Computed values

BaIrGaO$_6$ [P312, #149], (11$\bar{2}$0) face, 10.4 Å film
functional: PBEsol
remark: doubtful: the gap is so narrow that the bands may be crossed or inverted
calculated lowest direct band-gap energy E$_{dir}$: 0.087 eV

La$_2$Rh$_4$Ga$_3$Al [P$\bar{4}$m2, #115], neutral Rh vacancy (site 3 of 3), 30-atom cell
functional: HISS
DOS near E$_F$ (about ±0.4 eV): 0.422 states/eV per atom

D019 MoCo3 [P63/mmc]
functional: PBEsol+DMFT
largest screened d-shell local moment in the paramagnetic phase: 0.227 Bohr magnetons
maximum equal-time d-shell moment: 1.766 Bohr magnetons

AuAgCuIn3 [C2/m], (110) surface, 14.1 Å film
functional: r2SCAN
surface energy γ: 0.52 J m-2

ordered Ba$_{0.75}$Sr$_{0.25}$ [P$\bar{6}$m2, #187], La atom occupying a Ba lattice site (next to 12 Ba), 1 in 27
functional: r2SCAN
DOS near E$_F$ (about ±0.4 eV): 1.693 states/eV per atom

CaMgP2Se6, neutral Mg-on-Se antisite in a sheet, 30-atom cell
functional: HSE06
calculated largest energy gap near the Fermi level: 1.783 eV
calculated energy gap between occupied and unoccupied states: 1.783 eV

RbH$_2$OF [Pnma, #62], (010) face, 8.3 Å film
functional: vdW-DF3-opt2
VBM depth below vacuum: 6.59 eV

MnRu$_2$As [Fm$\bar{3}$m, #225]
functional: PET-OMat-S (machine-learned potential)
remark: without LO-TO splitting
ω$_{max}$(Γ): 247 cm-1